Simulation summary

r2SCAN predicts that the (110) fluorite-type ScH2 surface (Fm-3m) (film thickness 8.4 Å) has a surface energy per unit area of 1.36 J/m².
PBE gives a substitutional Lu impurity at the Ta site (Lu_Ta) in TaSi4C5 (P3m1) (substitution level 1/4) an average DOS within approximately ±0.4 eV of the Fermi level of 0.153 states/eV per atom.
WC predicts that antiperovskite Sr3SnO has a mean atomic volume of 26.6 Å3/atom.
PBEsol gives a neutral Ag vacancy (next to 8 Ag, 2 In and 2 Sn) in Ag6InSn (P4/mmm) (32-atom cell) (remark: doubtful) an average DOS within approximately ±0.4 eV of the Fermi level of 0.293 states/eV per atom.
r2SCAN predicts that a substitutional Ta impurity at the Ti site (Ta_Ti) (site 1 of 2) in Ti4Co4SbAs3 (P-43m) (substitution level 1/8) has a lattice constant a of 5.657 angstrom, a mean distance between the dopant and its 4 nearest neighbours of 2.453 angstrom and a volume change per atom of 0.729 %.
PBEsol predicts that the (001) ZrTi4N5 surface (Immm) (film thickness 7.6 Å) has an average DOS within approximately ±0.2 eV of the Fermi level of 0.519 states/eV per atom.
PBE gives Li18Si7Ge (P3m1) a ρ_calc of 1.661 g/cc, an average nearest-neighbour interatomic distance of 2.537 angstrom, a lattice constant a of 4.414 angstrom, a unit-cell edge length c of 23.36 angstrom, a mean interatomic distance between germanium and its 11 nearest neighbouring atoms of 2.753 angstrom and a mean interatomic distance between silicon and its 11 nearest neighbouring atoms of 2.757 angstrom.
PET-MAD-S 1.6 (machine-learned potential) gives a neutral W-on-Nb antisite defect (W_Nb) in NbW2Mo2C5 (P3m1) (40-atom supercell, referenced to the pure elements) a defect formation energy of 0.45 eV.
PBE predicts that Al3As2Sb (Imm2) (remark: doubtful) has a static k value of 12.4.
PBEsol+D3 predicts that a substitutional Si impurity at the N site (Si_N) in Li4NH (I41/a) (substitution level 1/10) has a total spin moment m_s of the cell of 1 Bohr magnetons and a largest single-site spin moment (m_max) of 0.434 Bohr magnetons.
PBE gives the (11-20) HgZnSeTe surface (R3m) (film thickness 8.5 Å) a calculated minimum direct band gap of 1.496 eV.
PBEsol gives the (11-20) surface of K5Cl4Br (R-3m) (9.1 Å film) (remark: doubtful: it includes the strain energy of another functional's geometry) a surface energy per unit area of 0.26 J/m².
PBEsol gives delafossite CuAlO2 (R-3m) a calculated largest spacing between adjacent energy levels near the Fermi level of 1.920 eV and a calculated energy gap between occupied and unoccupied states of 1.920 eV.
WC gives WRe (Cmmm) an average DOS within approximately ±0.4 eV of the Fermi level of 0.827 states/eV per atom.
PBE gives Al on a lattice site (Al_Cu) in fcc Cu (substitution level 1/27) (remark: doubtful) a ΔE_sub of -0.62 eV.
HSE06 predicts that the neutral Ti vacancy (V_Ti) (site 2 of 2) in Ti2N2ClBr (R3m) (24 atoms/cell) (remark: doubtful) has a calculated largest spacing between adjacent energy levels near the Fermi level of 0.342 eV.
PBEsol predicts that the (100) surface of Cu2Sb-type MnAlGe (P4/nmm) (3.9 Å film) has a work function of 4.53 eV.
MACE-MPA-0 (machine-learned potential) predicts that W3Ge2Si4 (C2/m) (remark: without LO-TO splitting) has a highest phonon wavenumber at q = 0 (without LO–TO splitting) of 378 cm-1.
PBE gives the (11-20) surface of ZnGeAs2 (R3m) (4.0 Å film) (remark: doubtful: it includes the strain energy of another functional's geometry) a surface energy per unit area of 0.36 J/m².
r2SCAN gives a substitutional Pb impurity at the Mo site (Pb_Mo) in WMoPt2 (Pmm2) (substitution level 1/8) a ΔE_sub of 2.43 eV.
PBEsol gives the (001) NiAu surface (C2/m) (film thickness 8.6 Å) an average DOS within approximately ±0.2 eV of the Fermi level of 1.298 states/eV per atom, a spin polarization near E_F of -63.83 % and a largest single-site spin moment (m_max) of 0.555 Bohr magnetons.
PBEsol gives the (11-20) surface of NbSiC2 (P63mc) (6.4 Å film) an ionisation energy of 4.19 eV.
PBEsol predicts that the (110) MoGeSi surface (C2/m) (film thickness 9.0 Å) has a work function of 4.93 eV.
PBEsol predicts that PtNi2 (P-3m1) (biaxial ε_∥ = -3% in (0001) ∥ {111}_cubic) has a lattice constant a of 2.550 angstrom and a unit-cell edge length c of 6.291 angstrom.